DFT results

r2SCAN run on an extra Hg atom in amorphous Pd78Cu6Si16, relaxed from the largest voids, mean over sites (remark: a learned potential made the glass) finished: net Bader charge on Hg in the relaxed resting position = 0.13 e, VB(Hg), relaxed site = 17.8 Å³, on-site magnetic moment of mercury in its relaxed configuration = 0.0 μ_B, nearest-neighbour distance from Hg at its equilibrium position = 2.66 Å